r²SCAN run on tetragonal Na4Ca4Mn8Sn3Sb5 (space group #99) finished: shear modulus G = 25 GPa, modulus of elasticity = 62 GPa
r²SCAN run on monoclinic Sr3PbHf4Ge4O20 (space group #3) finished: shear modulus G = 46 GPa, modulus of elasticity = 121 GPa
r2SCAN+rVV10 run on double perovskite Nd2MgTiO6 finished: shear modulus G = 94 GPa, modulus of elasticity = 239 GPa
r²SCAN run on NiPt6I14 (space group Cmce) finished: shear modulus G = 3 GPa, modulus of elasticity = 7 GPa
r2SCAN+rVV10 run on V2Mo3O14 (space group C2) finished: shear modulus G = 21 GPa, modulus of elasticity = 53 GPa
r²SCAN run on SrZr2N3 (space group P-3m1) finished: shear modulus G = 134 GPa, modulus of elasticity = 326 GPa
r²SCAN run on orthorhombic Ba2Nb5V3O12 (space group #65) finished: shear modulus G = 126 GPa, modulus of elasticity = 314 GPa
r2SCAN+rVV10 run on trigonal Bi4CdS7 (space group #164) finished: shear modulus G = 22 GPa, modulus of elasticity = 55 GPa
r²SCAN run on orthorhombic ScTi2N3 (space group #71) finished: shear modulus G = 191 GPa, modulus of elasticity = 463 GPa
r²SCAN run on KBa3Ti2Nb2O12 (space group P-4m2) finished: shear modulus G = 111 GPa, modulus of elasticity = 275 GPa
r2SCAN+U run on GeV2O4 (space group Fd-3m) finished: shear modulus G = 84 GPa, modulus of elasticity = 219 GPa
r²SCAN run on monoclinic BaHfSe3 (space group #14) finished: shear modulus G = 15 GPa, modulus of elasticity = 38 GPa
r2SCAN+rVV10 run on monoclinic AlH2SI3 (space group #4) finished: shear modulus G = 5 GPa, modulus of elasticity = 12 GPa
PBEsol run on Mo3Tc4RuAl2 (space group P4/mmm) finished: shear modulus G = 122 GPa, modulus of elasticity = 316 GPa
r²SCAN run on monoclinic W7N (space group #12) finished: shear modulus G = 163 GPa, modulus of elasticity = 421 GPa
r2SCAN+rVV10 run on trigonal Y3P2Te (space group #164) finished: shear modulus G = 56 GPa, modulus of elasticity = 138 GPa